DFT results

DFT-r2SCAN run on Cu2OTi2Zr2 (I4/mmm) (remark: the crystal is unstable) finished: energy released on reaction with solid magnesium = 0.74 eV per Mg atom
r²SCAN+rVV10 with HSE06 band edges run on Pm-3m Ba3SnO(100) on Fm-3m NaCl(100) (remark: this method failed a lab check: a barrier's change between two metals on one substrate) finished: Ec − EF at the interface = 0.864 eV, EF − Ev at the interface = 5.82 eV
DFT-PBEsol run on TiWC2 (P4/mmm) finished: modulus of elasticity in shear = 229 GPa, modulus of elasticity in tension = 561 GPa
r²SCAN+rVV10 run on P-4m2 AlGaAs2(001) [zincblende (100)] with a Cmcm YGe3(010) overlayer finished: shortest nearest-neighbour distance across the interface = 2.55 Å, interface dipole = -1.72 eV
DFT-r2SCAN run on Y in the Cu matrix (T = 550 K) finished: free energy of solute segregation to grain boundaries = -1.44 eV, grain boundary segregation energy for the lowest-energy site = -1.65 eV, ΔV per solute atom = 16.6 Å³
r²SCAN+rVV10 run on P-3m1 HfS2(0001) on P63/mmc MoTe2(0001) finished: separation work = 0.352 J/m^2, shortest nearest-neighbour distance across the interface = 3.76 Å, interface dipole = 0.542 eV
DFT-r2SCAN run on LuO3Sc (R3c) finished: net magnetization = 0.0 μB per atom
r²SCAN+rVV10 run on Cmce Ga(100) on P63/mmc BN(0001), fit 2 (remark: this method failed a lab check: work of separation) finished: separation work = 0.360 J/m^2